Simulation summary

1. RaO (Fm-3m), (110) surface, 10.0 Å film: HSE surface energy 0.77 J/m2
2. tetragonal BaSr3S4 (P4/mmm, #123), neutral Va_Sr (site 2 of 2), 32-atom cell: optPBE-vdW (remark: doubtful: the moment doesn't fit the electron count, so bands are partly filled on this k-mesh) net spin moment of the cell 1.499 μB, largest spin moment on one atom 0.134 μB
3. orthorhombic Y2LuNi3In3 (Amm2, #38): GGA-PBEsol formation energy -0.54 eV/atom
4. triclinic SrBaCdPbTe4 (P-1, #2): SevenNet-l3i5 (machine-learned potential) highest zone-centre vibration of the computed cell 131.6 cm⁻¹
5. (11-20)-oriented rhombohedral Pd2Te3 surface (R-3m, #166), 4.0 Å film: GGA-PBEsol work function 4.83 eV
6. hexagonal Ti6RuAlC4 (P-6m2, #187), Si_Al, 1 in 4: optB88-vdW density of states within about 0.4 eV of the Fermi level 0.387 states/eV per atom
7. monoclinic Ir8Si3Ge (Pm, #6): r²SCAN density 17.18 g/cm³, mean distance to the nearest neighbour 2.438 Å, lattice constant a 5.313 Å, lattice constant b 4.002 Å, lattice constant c 7.705 Å, β of the conventional cell 90.00 °
8. tetragonal Cu8P (I4/mmm, #139): SCAN+rVV10 (remark: doubtful: it includes the strain energy of another functional's geometry) formation energy 0.00 eV/atom
9. tetragonal TaVFe (P4/nbm, #125): r2SCAN+rVV10 density of states within about 0.4 eV of the Fermi level 1.228 states/eV per atom
10. tetragonal YbPd2Pt (P4/mmm, #123): OFR2 density of states within about 0.4 eV of the Fermi level 0.788 states/eV per atom, energy of mixing from YbPt3 and YbPd3 in the Pm-3m structure -8.032 meV/atom
11. Y2Pd2Al (P4/mbm), (101) surface, 11.7 Å film: HSE density of states within about 0.2 eV of the Fermi level 0.504 states/eV per atom
12. (11-20)-oriented rhombohedral TaVMoC2 surface (R3m, #160), 4.5 Å film: r²SCAN surface energy 3.22 J/m2
13. SrSiAs2O8, (100) film, about 12 Å thick (on the ordered crystal's own axes), with S for the outermost O: optB88-vdW work function 6.88 eV
14. NbRhAl2, (110) film, about 8 Å thick (on the ordered crystal's own axes), with Ru for the outermost Al: r²SCAN work function 4.75 eV
15. PdF4, (100) film, about 12 Å thick: HISS calculated band gap 2.28 eV
16. Nb8Pd, (001) film, about 14 Å thick ({110} on the underlying cubic axes): MS-B86bl density of states within about 0.2 eV of the Fermi level 1.088 states/eV per atom
17. NiPO4 (I41md): HSE largest spin moment on one atom 0.997 μB
18. PdGaO2 (R-3m), (11-20) surface, 4.4 Å film: HSE density of states within about 0.2 eV of the Fermi level 0.268 states/eV per atom
19. triclinic Ca2Au8Sn (P-1, #2), neutral Va_Ca, 33-atom cell: r²SCAN density of states within about 0.4 eV of the Fermi level 0.316 states/eV per atom
20. (110)-oriented tetragonal CoAu5 surface (P4/mmm, #123), 8.1 Å film: HSE (remark: doubtful: the cells may be in different spin or electronic states, so their differences needn't come from the stated change) magnetic moment 0.34 μB/atom
21. tetragonal MgPbP2 (I-42d, #122): GGA-PBEsol formation energy -0.07 eV/atom
22. monoclinic WHfS4 (C2/m, #12): rVV10 density of states within about 0.4 eV of the Fermi level 0.523 states/eV per atom, shear modulus (Hill average) 29.17 GPa, Young's modulus (Hill average) 71.97 GPa, highest zone-centre vibration of the computed cell 350.3 cm⁻¹, Poisson's ratio (Hill average) 0.234
23. Y3C (Immm), (010) surface, 5.0 Å film: r2SCAN+SOC (remark: doubtful) density of states within about 0.2 eV of the Fermi level 0.746 states/eV per atom
24. MgRh3In2 (P4/mmm): GGA-PBEsol bulk modulus 158 GPa
25. (100)-oriented tetragonal ScNbSi surface (P4/nmm, #129), 5.8 Å film: optB86b-vdW (remark: doubtful: it includes the strain energy of another functional's geometry) surface energy 2.22 J/m2
26. SrMgAg2Zn2 (P-3m1): HSE (remark: doubtful: it includes the strain energy of another functional's geometry) formation energy -0.21 eV/atom
27. orthorhombic WIrCo2 (Cmcm, #63): GGA-PBEsol bulk modulus 329 GPa
28. Pt10GeSi4 (C2/m): r²SCAN formation energy -0.70 eV/atom
29. Sr2Rh4NiSb3 (C222): HSE density of states within about 0.4 eV of the Fermi level 0.470 states/eV per atom, spin polarisation near the Fermi level -5.07 %, largest spin moment on one atom 0.985 μB
30. (100)-oriented monoclinic Ga2Al3O8 surface (C2/m, #12), 4.5 Å film: r²SCAN density of states within about 0.2 eV of the Fermi level 0.671 states/eV per atom
31. Mg3HgTe2Se2 (Cmm2): HSE density 4.691 g/cm³, mean distance to the nearest neighbour 2.659 Å, lattice constant a 8.832 Å, lattice constant b 8.844 Å, lattice constant c 6.224 Å, mean distance from Te to its 4 nearest neighbours 2.777 Å
32. Sr2Ca4SeTe5 (C2/m): HSE volume 33.0 Å³/atom